Calculated properties

Task: estimate the MACE-MPA-0 (machine-learned potential) result for TaTi₃O₈ (R3̄).
Answer: mean atomic volume 10.1 Å^3/atom

Q: What does HSE06 give for Pb₂SnSTe₂ (I4/mmm)?
A: The a-axis length is 4.484 angstrom, the cell parameter along the c axis is 18.82 angstrom, the mass per unit volume is 7.199 g/cm3, the mean NN distance is 3.032 angstrom, the minimum first-shell coordination distance d_min of Pb is 2.921 angstrom and the maximum first-shell Pb–neighbour separation r_max is 3.346 angstrom.

Task: estimate the CHGNet 0.3.0 (machine-learned potential) result for CdSnS (P3m1) (+2.4% biaxial strain in the (0001) plane, other dimensions held).
Answer: strain energy Es 5.464 meV/atom and mean in-plane normal stress in the tension-positive convention 1.433 GPa

Q: What does HSE06 give for Pb₂Bi₂S₅ (P3̄m1) (P-3m1 order with 0% unlike pairs)?
A: The DOS within ~0.4 eV of EF is 0.360 states/eV per atom.

Task: estimate the PET-OMat-S (machine-learned potential) result for In₅GaP₆ (P3m1).
Answer: B0 60 GPa

Q: What does r2SCAN+D3(BJ) give for C3H6N8 (P-1) (+2% biaxial strain in the (001) plane)?
A: The calculated band gap is 4.42 eV.

Q: What does GGA-PBEsol give for Mo₂Cr₃C₂ (C2/m) (+2.4% uniaxial strain along [100], other dimensions held) (remark: doubtful: the average over energy may be far from the value at the Fermi level itself, and can even change the other way)?
A: The DOS within ~0.2 eV of EF is 0.679 states/eV per atom.

Q: What does HSE06 give for KYIn2Cl6 (R3) (R3 order with 70% unlike pairs) (remark: doubtful: it relaxed to a cell whose proportions differ from the given one's by over 8%)?
A: The mean atomic volume is 34.4 Å^3/atom.